We ran HSE06+BSE on MgZnSi₂N₄ (space group I4̄) and found that its refractive index at 589 nm with excitons is 2.209.
We ran HSE06+BSE on Ba₂LuPO₆ (space group Fm3̄m) (on the lattice of Ba2LuSbO6) and found that its refractive index at 589 nm with excitons is 2.147.
When NaAg3ZrSe4 (space group P-43m) is calculated with G0W0+BSE, the refractive index at 589 nm with excitons is 2.582.
Measurements on unstrained MgGeO3 (phase not stated) find a refractive index of 1.759 (at 589 nm, greatest principal value). When magnesium metagermanate (space group Cmcm) (on the lattice of MgSiO3) is calculated with HSE06+BSE, the refractive index at 589 nm with excitons is 1.863.
Experiment gives unstrained Mg2GeO4 (spinel, Fd-3m) a refractive index of 1.768 (at 589 nm). We ran HSE06+BSE on γ-magnesium orthogermanate (+3.6% uniaxial strain along [001], other dimensions held) and found that its refractive index at 589 nm with excitons is 1.864.
When NaAlS₂ (space group I4̄2d) is calculated with HSE06+BSE, the refractive index at 589 nm with excitons is 2.179.
When SrCaSn₂O₆ (space group Imm2) (on the lattice of SrPbSn2O6) is calculated with HSE06+BSE, the refractive index at 589 nm with excitons is 2.099.
We ran HSE06+BSE on MgCdO2 (space group R-3m) and found that its refractive index at 589 nm with excitons is 2.183.
We ran HSE06+BSE on trirutile zinc tantalate and found that its refractive index at 589 nm with excitons is 2.381.
Experimentally, ZrO2 (P21/c) has a refractive index of 2.2 (baddeleyite, at 589 nm). When baddeleyite (zirconium dioxide) is calculated with HSE06+BSE, the refractive index at 589 nm with excitons is 2.298.
We ran HSE06+BSE on lutetium oxyfluoride (space group P2₁/c) and found that its refractive index at 589 nm with excitons is 1.811.
When NaBiHf₂O₆ (space group R3) (+2% uniaxial strain along [11-20]) is calculated with HSE06+BSE, the refractive index at 589 nm with excitons is 2.334.
When Mg₄ZnO₅ (space group I4/mmm) (+2.4% biaxial strain in the (001) plane, other dimensions held) is calculated with HSE06+BSE, the refractive index at 589 nm with excitons is 1.923.
As measured, unstrained Y2O3 (Ia-3) has a refractive index of 1.92 (at 589 nm). When A-type yttria (space group P3̄m1) (+1.8% shear strain between [0001] and [11-20]) is calculated with HSE06+BSE, the refractive index at 589 nm with excitons is 2.167.
When KNaMgSiS₄ (space group I222) is calculated with HSE06+BSE, the refractive index at 589 nm with excitons is 2.288.
Experimentally, unstrained AgAlS2 (chalcopyrite, I-42d) has a refractive index of 2.3. When AgAlS2 (space group R-3m) (-3.6% uniaxial strain along [1-100], other dimensions held) is calculated with HSE06+BSE, the refractive index at 589 nm with excitons is 2.959.